crystal, space group, system, method, result
orthorhombic barium calcium sulfide Ba2CaS3, Immm, "(010) slab, 12.3 Å thin film", LDA, electron affinity χ 2.0 eV
Rb2ZnAsH, P21/m, "Al substituting for Zn, 1 in 6", HSE, substitutional energy 0.5 eV
orthorhombic intermetallic Zr6FeCo5, Cmmm, -, HISS, calculated band-gap energy 0.0 eV
monoclinic AlMgSbTe, Cm, -, GGA-PBEsol, Hill shear modulus 18.45 GPa; aggregate Young's modulus Y (VRH) 48.58 GPa; Poisson's ratio (Voigt–Reuss–Hill average) 0.316; longitudinal wave velocity of the polycrystalline aggregate 4.146 km/s; polycrystalline shear wave velocity 2.150 km/s; θ_D from elastic constants 227.4 K